Simulation summary

We ran HSE06-D3(BJ) on the band of the O-H stretch of hydrogen-bonded OH bonded to Hf and Si (one mode per cell) at the reacting site before the step O-HfCl3* + H2Se → O-HfCl2(SeH)* + HCl (earlier: HfCl4 binds at O-H and loses Cl as HCl) on alpha-cristobalite SiO$_2$ (101) surface carrying 4.9 × 10¹⁴ single silanols/cm² (slab model with a cell area of 1.6 nm²) (remark: not checked against measurements) and found that its I$_{IR}$ per cell (E ⊥ surface) is 0.2 km/mol.